| Crystal | Space group | System | Theory | Result |
|---|---|---|---|---|
| LaPdSi (lanthanum palladium silicide) | #187 | - | PET-MAD-S 1.6 (machine-learned potential) | enthalpy of formation -1.02 eV per atom |
| AlB$_{4}$N$_{3}$P$_{2}$ | #160 | -3% (0001) biaxial strain, out-of-plane dimension fixed | HSE | computed E$_{g}$ 0.66 eV |